Q: What does DFT-PBE give for a 2D sheet of cadmium selenide (remark: without LO-TO splitting)?
A: The ω_max(Γ) is 202 cm-1.

Q: What does r2SCAN+D3(BJ)-ATM give for the hafnium zirconium sulfide Hf2ZrS6 (C2/m, monoclinic) (-4.5% biaxial strain in the (001) plane) (remark: without LO-TO splitting)?
A: The ω_max(Γ) is 353 cm-1.

Q: What does SevenNet-l3i5 (machine-learned potential) give for Na4LiF5 (R-3m) (remark: without LO-TO splitting)?
A: The ω_max(Γ) is 481 cm-1.

Q: What does DFT-PBEsol give for a 2D sheet of tungsten rhenium selenide WReSe4 (remark: without LO-TO splitting)?
A: The ω_max(Γ) is 281 cm-1.